First-principles data

Sc2S3 in Fddd, Ru substituting for Sc (site 2 of 2), 1 in 16
functional: PET-OMat-S+D3(BJ) (machine-learned potential)
energy of substitution: 5.0 eV

InGaSn2 in P4/mmm, Tl substituting for In, 1 in 8
functional: r2SCAN+D3(BJ)
remark: doubtful: the cells may differ in a second way, such as a distortion that only some of them made, so their differences needn't come from the stated change
energy of substitution: 0.6 eV

MgO7Si2Sn in C2, Ge_Si, substitution level 1/6
functional: DFT (PBEsol)
energy of substitution: 3.4 eV

AuTlSb in Pna21, Pb substituting for Tl (site 2 of 2), 1 in 8
functional: r2SCAN+SOC
remark: doubtful: it includes the strain energy of another functional's geometry
energy of substitution: 0.2 eV

MgCr2O4 in I41/amd, Ni substituting for Cr, 1 in 8
functional: optB88-vdW
remark: doubtful: it includes the strain energy of another functional's geometry
energy of substitution: 3.2 eV

titanium sulfide (TiS3) in P2_1/m, Rh_S (site 2 of 3), substitution level 1/24
functional: optB88-vdW
remark: doubtful: it includes the strain energy of another functional's geometry
energy of substitution: 1.9 eV

magnesium cobalt phosphide (MgCo6P4) in P-6m2, C_P (9-fold site), substitution level 1/12
functional: DFT (PBEsol)
energy of substitution: 3.0 eV

Pd-Ag-Zn compound PdAgZn2 in Fm-3m, Cu_Pd, substitution level 1/8
functional: DFT (PBEsol)
energy of substitution: 1.0 eV

Ti-Sn compound Ti5Sn3 in P6_3/mcm, Y_Ti (15-fold site), substitution level 1/20
functional: HSE06 hybrid DFT
energy of substitution: -0.4 eV

vanadium molybdenum oxide (VMoO5) in Cm, Se_O (next to 1 Mo), substitution level 1/20
functional: r2SCAN meta-GGA
energy of substitution: 3.5 eV

Ti2Al2Hf2C5 in R-3m, O substituting for C (5-fold site), 1 in 15
functional: DFT-LDA
remark: doubtful: it includes the strain energy of another functional's geometry
energy of substitution: -4.8 eV

copper oxide (CuO) in P4_2/mmc, Ag_Cu, substitution level 1/16
functional: r2SCAN+SOC
remark: doubtful: it includes the strain energy of another functional's geometry
energy of substitution: 1.1 eV

Ti-Pd-In compound Ti2Pd3In in P-3m1, Ni_Pd (next to 1 In, 6 Pd and 7 Ti), substitution level 1/18
functional: HSE06 hybrid DFT
energy of substitution: 0.5 eV

NiAs-type SeTi, Cd_Ti, substitution level 1/18
functional: DFT (PBEsol)
energy of substitution: 3.2 eV

Mg-Rh-Pt compound Mg6Rh2Pt in P-3m1, Zn_Pt, substitution level 1/4
functional: r2SCAN meta-GGA
energy of substitution: 2.0 eV

Y-Pd-In compound Y2Pd2In in P4/mbm, Ni_Pd, substitution level 1/12
functional: r2SCAN meta-GGA
energy of substitution: 1.1 eV